DFT results

According to r2SCAN, a vacancy–N defect pair (Vac_{O}–N_{O}) in magnesium monoxide (charge state -1) (remark: such values missed their lab check, which had only other elements; the frozen core may make Mg's shifts 10 to 20% too large) has an initial-state Mg 2p binding-energy shift from the perfect crystal (mean over 2 atoms 1.5 Å from the defect's centre) of -0.91 eV, an initial-state Mg 2p binding-energy shift from the perfect crystal (mean over 2 atoms 2.5 Å from the defect's centre) of -0.88 eV, an initial-state Mg 2p binding-energy shift from the perfect crystal (mean over 2 atoms 2.6 Å from the defect's centre) of -0.33 eV, an initial-state Mg 2p binding-energy shift from the perfect crystal (mean over 2 atoms 3.3 Å from the defect's centre, the lower in value of 2 sorts there) of -0.85 eV and an initial-state Mg 2p binding-energy shift from the perfect crystal (mean over 2 atoms 3.3 Å from the defect's centre, the higher in value of 2 sorts there) of -0.34 eV.